Simulation summary

According to HSE06 hybrid DFT, BaSr3Pt4Te4 [C2/m] (-1% uniaxial strain along [010]) has an atomic volume of 27 Å³ per atom.
According to r2SCAN meta-GGA, tetragonal Mo₂NbO₆ [P4₂/mnm, no. 136] has an atomic volume of 11 Å³ per atom.
According to r²SCAN+D3(BJ), monoclinic ordered BiSe₁.₅S₀.₅ [Cm, no. 8] has an atomic volume of 27 Å³ per atom.
At the r2SCAN meta-GGA level, monoclinic cobalt phosphosulfide (CoPS) [P2₁/c, no. 14] shows an atomic volume of 13 Å³ per atom.